{"formula": "interstitial hydrogen in amorphous indium gallium zinc oxide (In:Ga:Zn = 3:1:1)", "case": "realization no. 8 of the 168-atom cell, electron chemical potential at the CBM, atomic reference ½H2", "xc": "DFT-HSE06", "remark": "a learned potential made the glass; the activation energy is too high, to judge by measurements", "E_form,min + E_mig (long-range), charge +1 [eV]": -0.07}